Computed values

## model SiOCH: methylated a-SiO$_{2}$, 2.8 Si-CH$_{3}$ nm⁻², 1.4 OH nm⁻², reaction O-H* + acetone → O-(acetone·H)*, 1.45 nm² cell
optB88-vdW//r2SCAN+rVV10 results
remark: r2SCAN+rVV10 missed its lab check on barriers; one patch of a glass that a learned potential made; the slab may have a lower form
activation barrier (from the adsorbed state): 1.81 eV
transition-state energy (relative to the separated reactants): 0.83 eV

## the aqueous cleavage of the Si-O bond of SiH(OSiH3)2-OSiH3 (a cluster model of hydrogen silsesquioxane) by OH⁻, 3 further explicit waters, etchant at 1 mol/L, associative path
ωB97M-V/C-PCM//B3LYP-D4 results
remark: this method missed its lab check
Gibbs energy of the reactant complex relative to the separated reactants (25 °C): 39.7 kJ/mol
Gibbs energy of the first transition state relative to the separated reactants (Si-O forms and H transfer, 25 °C): 38.2 kJ/mol
Gibbs energy of the intermediate relative to the separated reactants (adduct, 25 °C): -4.2 kJ/mol
Gibbs energy of the second transition state relative to the separated reactants (Si-O breaks, 25 °C): 20.8 kJ/mol
Gibbs energy of the product complex relative to the separated reactants (25 °C): -10.3 kJ/mol

## MoO$_{2}$Cl$_{2}$* → MoO$_{2}$Cl* + Cl* on Mo(110) already carrying 5.3 × 10¹⁴ H adatoms/cm², 1.12 nm² cell
harmonic transition-state theory on optB88-vdW//rev-vdW-DF2 results
remark: the same calculation in rev-vdW-DF2 missed its lab check on clean surfaces' barriers; may be too fast, as any rise to the separated fragments isn't counted
log10 of the reaction probability per collision from the gas (300 °C, if the layer doesn't block it): 0.0

## Hf$_{0.5}$Zr$_{0.5}$O$_{2}$ with the monoclinic P21/c structure, Sc acceptors on 6.25% of the cation sublattice, O-site vacancies (1.56%) providing charge compensation, clamped to the polar phase's (111) plane at +1% biaxial strain, in its own lowest orientation, one quasi-random Hf15Zr15Sc2O63 cell
HSE06 on r2SCAN+rVV10 geometries results
remark: not checked against measurements
energy relative to the polar Pca21 film: 34.5 meV per formula unit